First-principles data

Calculations on Mg_Ti-H_i in rutile (TiO2) with HSE06 (remark: sensitive to the host's soft mode; the host may rearrange around Mg_Ti–H_i(+1)) yield a magnetic moment (q = +1) of 0 μB. Calculations on C_Si-Cu_i in α-quartz SiO2 with HSE06 (remark: C_Si–Cu_i(-2) can rearrange into a lower defect; the host may rearrange around C_Si–Cu_i(-2); some electrons of C_Si–Cu_i(-2) may be the host's own; C_Si–Cu_i can rearrange into a lower defect) yield a magnetic moment (q = -2) of 1 μB. Calculations on N_O-H_i in alpha-Al2O3 with HSE06 (remark: N_O–H_i(+4) may not be converged; the host may rearrange around N_O–H_i(+4)) yield a magnetic moment (q = +4) of 0 μB. With HSE06, we obtain for Mg on In's site next to Mo on In's site in bixbyite In2O3 (Ia-3) a magnetic moment (q = +2) of 0 μB and a magnetic moment (q = +1) of 1 μB.